Within RPBE ΔSCF on r²SCAN+rVV10 geometries, a surface Cu atom (bonded to 11 Cu, and to Zn of the adsorbate; 1.1 Å below the adsorbate-free surface's top heavy atom) beside the adsorbed product of the step ZnEt2 → ZnEt* + Et* on uncovered (110) face of copper (areal coverage of 0.93 per square nanometer) (remark: its lab check passed, but had no case like this; the product may have lower forms) is found to have a core-level Cu 2p3/2 binding energy (from the Fermi level, calibrated to one measured line) of 932.88 eV and a core-level Cu 2p3/2 binding-energy shift (relative to the substrate's own line) of 0.07 eV.